crystal & case & theory & remark & formation energy of the initial state from the neutral dangling bond and gas-phase H$_{2}$ [eV] & ΔE$_{TS}$ vs. DB⁰ + H$_{2}$(g) [eV] & E$_{FS}$ − E(DB⁰) − E(H$_{2}$, gas) [eV] & ΔE(∞), reactants and products each at infinite separation [eV] \\
\hline
an N dangling bond (backed by two Si) near the interface of Si3N4 on the polar faces of GaN & 3.3 Å into the amorphous Si3N4 from interface 1, the Ga face, (0001), of GaN against Si3N4, total charge 0, reaction: N• + H2 → N-H + H & HISS & one path at one site in one model; not checked against measurements & 0.43 & 0.81 & -0.17 & -0.34 \\